amorphous form of InGaZnO₄, In atom (neighbours O at 2.04, 2.09, 2.09 and 2.60 Å; nearest metal Ga at 3.20 Å; 1.72 Å from the defect) at an O vacancy (charge +1; the missing O was bonded to 2 In and 1 Ga; nearest metals In at 1.7 Å, Ga at 1.9 Å, In at 2.3 Å, Ga at 3.7 Å and Ga at 3.7 Å) / HSE06 on r²SCAN geometries (remark: not checked against measurements; a learned potential made the glass; this method's Ga and In couplings were 30 to 70% too small in two measured radicals; the isotropic part lacks core polarization; this form is never the stable one in HSE06) / A_iso(¹¹⁵In): 1104 MHz / ¹¹⁵In HFCC (smallest-magnitude principal component): 1034 MHz / principal ¹¹⁵In hyperfine coupling constant of intermediate magnitude: 1039 MHz / largest-magnitude eigenvalue of the In-115 hyperfine matrix: 1240 MHz